{"formula": "tetragonal RbCu4Se3", "sg": "P4/mmm", "case": "relaxed using the r2SCAN functional", "xc": "PBEsol + Boltzmann transport with a constant mean free path", "remark": "the same calculation in r2SCAN missed its lab check; so anisotropic that a polycrystal's value can lie far from the mean", "ordinary weak-field Hall coefficient at 295 K (negative if electron-like) (field along a) [×10⁻¹⁰ m³/C]": 15.2, "ordinary weak-field Hall coefficient at 295 K (negative if electron-like) (field along c) [×10⁻¹⁰ m³/C]": 6.69, "ordinary weak-field Hall coefficient at 295 K (negative if electron-like) (averaged over directions) [×10⁻¹⁰ m³/C]": 12.3}
{"formula": "alpha-Al2O3", "sg": "R-3c", "case": "interstitial Ag", "xc": "r2SCAN with HSE06 band edges", "remark": "a lower state may be missing; the guest may have taken a host atom's site; less sure for a partly filled d or f shell; the host's gap may be too narrow", "transition level above valence band (+2/+1) [eV]": 2.76, "transition level below conduction band (+2/+1) [eV]": 5.35, "transition level above valence band (+1/-1) [eV]": 6.74, "transition level below conduction band (+1/-1) [eV]": 1.37}
{"formula": "fragmentation of gaseous RhOF⁺ to RhO⁺ and a neutral F atom", "xc": "ωB97M-V//ωB97X-D3(BJ)", "remark": "not checked against measurements", "dissociation energy at 0 K [eV]": 2.40}
{"formula": "gaseous WHF5", "case": "name: pentafluorohydridotungsten", "xc": "r2SCAN-D4//ωB97X-D3(BJ)", "remark": "not checked against measurements", "vertical ionization energy [eV]": 12.42, "adiabatic ionization energy (the cation is rearranged) [eV]": 9.20, "vertical electron affinity [eV]": 1.79, "adiabatic electron affinity [eV]": 2.68, "anion vertical detachment energy [eV]": 3.25}